| Formula | System | Functional | Remark | Shortest Cl–H distance between the molecule and an inhibitor (Cl in the molecule, H in the inhibitor) [Å] | Height of the precursor's Mo relative to the undisturbed layer's topmost non-H atom [Å] | Adsorbate net charge from Bader analysis [e] |
|---|---|---|---|---|---|---|
| bare W(110) | MoCl5 adsorbed on a full inhibitor layer of butylphosphonic acid (bound by BuPO3H2 → PC4H10O3* + ½ H2; 5.4 per nm²), 1.48 nm² cell | r²SCAN+rVV10 | the adsorbed precursor is ionized, so this holds only at about one per cell | 2.72 | 2.0 | -0.74 |